{"formula": "wurtzite GaN", "case": "Na substituting for Ga, charge -1, spin 1/2, about Cs symmetry, nucleus: Ga with 4 N at 1.93 to 1.95 Å, 1.95 Å from the atom with the most spin", "xc": "DD-PBE0 on HSE06 geometries", "remark": "the isotropic part lacks core polarization", "Fermi contact term for ⁶⁹Ga [MHz]": -87.4, "dipolar hyperfine coupling T(⁶⁹Ga) (A∥ = A_iso + 2T) [MHz]": 2.47}
{"formula": "reaction HfHCl3(g) → HfHCl2(g) + Cl(g)", "xc": "PBE0-D3(BJ)//ωB97X-D3(BJ)", "remark": "not checked against measurements", "BDE at 0 K [eV]": 5.35}
{"formula": "the gas-phase reaction In(CH2tBu)Cl2 → InCl2 + CH2tBu", "xc": "CCSD(T)//PBE0-D3(BJ)", "remark": "not checked against measurements", "bond strength as the dissociation enthalpy at T = 298 K [kJ mol⁻¹]": 262.8}
{"formula": "Ru2Al3", "sg": "No. 139", "case": "Os2Al3-type phase, stretched in the [100] direction under uniaxial stress conditions", "xc": "r²SCAN", "remark": "this method missed its lab check", "tensile σ_ideal (first true-stress peak) [GPa]": 24.1, "ideal strength normalized by Young's modulus": 0.086}
{"formula": "the first intermediate in the aqueous cleavage of the Si-O bond of Si(OSiH3)(OH)2-OSiH3 (a cluster model of SiO2) by HF with acetic acid", "case": "3 further explicit waters, etchant at 1 mol/L, its parts already together, associative path; at this point: adduct", "xc": "B3LYP-D4/C-PCM", "Si–O_LG distance (LG: leaving group) [Å]": 1.784, "Si–F distance to the incoming group [Å]": 1.714, "angle θ between the newly formed bond and the bond to the leaving group (LG) [°]": 179}
{"formula": "4H-SiC", "sg": "No. 186", "case": "Si vacancy, 4H polytype, charge -2, spin 1, on the quasi-cubic site of Si, about Cs symmetry, nucleus: Si with 4 C at 1.82 to 1.90 Å, 4.89 Å from the atom with the most spin, mean of 2 alike", "xc": "PBEsol on HSE06 geometries", "remark": "not fully relaxed; the isotropic part lacks core polarization", "A_iso(²⁹Si) [MHz]": 8.01, "²⁹Si anisotropic hyperfine parameter b (with A∥ = a + 2b) [MHz]": -0.29}
{"formula": "pair of neutral Tc and Lu atoms in vacuum", "case": "classical trajectories on the repulsive branch of the lowest potential curve found, Lu impinging on stationary Tc, laboratory impact energy", "xc": "scalar-relativistic r2SCAN", "remark": "not checked against measurements", "Sn at 279 eV [eV Å²]": 587, "Sn at 836 eV [eV Å²]": 1200, "Sn at 2787 eV [eV Å²]": 2380, "Sn at 8361 eV [eV Å²]": 4040}
{"formula": "nonpolar o-phase (Pbcn) ZrO2 (100) film with 2 layers of metal ions and vacuum on both sides", "case": "indices based on a 5.0 × 5.6 × 5.2 Å unit cell, bare surfaces", "xc": "HSE06 on r2SCAN+rVV10 geometries", "remark": "not checked against measurements", "parent-crystal ΔE vs. bulk monoclinic (P21/c) [meV per cation]": 112.1}
{"formula": "reactant complex of the gas-phase reaction Al(CH3CH(CH3)O)(CH3)2 + Si(NH2)(OSiH3)3 → Al(NHSi(OSiH3)3)(CH3CH(CH3)O)(CH3) + CH4", "case": "singlet; second reactant: a molecular model of an amino group on oxide; surface modeled: silicon oxynitride", "xc": "ωB97X-D3(BJ)", "Al–C distance (bond broken in the reaction) [Å]": 1.97, "Al-C Mayer bond order (bond broken by the reaction)": 1.16, "H–N distance (bond broken in the reaction) [Å]": 1.02, "H-N Mayer bond order (bond broken by the reaction)": 0.90, "d(Al–N) for the bond formed by the reaction [Å]": 2.04, "Al-N Mayer bond order (bond formed by the reaction)": 0.56}
{"formula": "gas-phase ion-pair formation e⁻ + Ga(EtCp)Me2 → GaMe2⁺ + EtCp⁻ + e⁻", "xc": "ωB97M-V//ωB97X-D3(BJ)", "remark": "not checked against measurements", "thermodynamic threshold (T = 0 K) [eV]": 7.10}
{"formula": "a-Ta2O5 with a surface OH coverage of 4.7 per nm²", "case": "bis(ethylcyclopentadienyl)ruthenium adsorbed on a full inhibitor layer of trimethoxy(propyl)silane (bound by Si(nPr)(OMe)3 + H* → SiC5H13O2* + CH4O; 1.6 per nm²), 1.27 nm² supercell", "xc": "transition-state theory on HSE06-D3(BJ)//r2SCAN+rVV10", "remark": "not checked against measurements; one patch of a glass that a learned potential made; the slab has a lower form; with estimated vibrations", "Arrhenius Ea for molecular desorption at 250 °C [eV]": 0.92, "log10 of the rate constant for non-dissociative desorption in s⁻¹ at 150 °C": 7.2, "log10 of the rate constant for non-dissociative desorption in s⁻¹ at 250 °C": 9.4, "log10 of the rate constant for non-dissociative desorption in s⁻¹ at 350 °C": 10.8}
{"formula": "Ti-doped monoclinic HfO2 (P21/c) with 12.5% of cation sites substituted", "case": "film constrained in plane to the (001) net of the polar phase, biaxially strained by +2%, own lowest-energy orientation, alloy modeled by one Hf28Ti4O64 SQS", "xc": "r²SCAN", "remark": "not checked against measurements", "shortest pseudocubic lattice parameter [Å]": 5.089, "median of the three pseudocubic lattice parameters [Å]": 5.090, "longest pseudocubic lattice parameter [Å]": 5.343}
{"formula": "the (11-24) twin boundary in WC-type WC", "xc": "RPBE", "remark": "not checked against measurements; a lower structure may exist", "interfacial work of separation [J m-2]": 4.39}
{"formula": "gas-phase dissociative ionization e⁻ + ZnMeCl → ZnCl⁺ + CH3 + 2 e⁻", "xc": "PBE0-D3(BJ)//ωB97X-D3(BJ)", "remark": "not checked against measurements", "thermodynamic threshold (T = 0 K) [eV]": 12.07}
{"formula": "gas-phase reaction [ScEt3]2 → 2 ScEt3", "xc": "a collision-limit estimate on r2SCAN-D4//PBE0-D3(BJ)", "remark": "not checked against measurements", "upper limit of log10 k∞ (k∞ in s⁻¹) at 200 °C": -0.2, "upper limit of log10 k∞ (k∞ in s⁻¹) at 300 °C": 3.3, "upper limit of log10 k∞ (k∞ in s⁻¹) at 400 °C": 5.7}
{"formula": "bare Ru(0001)", "case": "C atom (in C3H9Si; bonded to 3 H and Si; one of 3 alike) of the adsorbed product of the step SiMe3(NMe2) → SiMe3* + NMe2*, coverage 0.99 per nm²", "xc": "RPBE ΔSCF on r2SCAN+rVV10 geometries", "remark": "its lab check passed, but had no case like this; the product may have lower forms", "C 1s core-level binding energy relative to EF (calibrated against one experimental peak) [eV]": 283.40}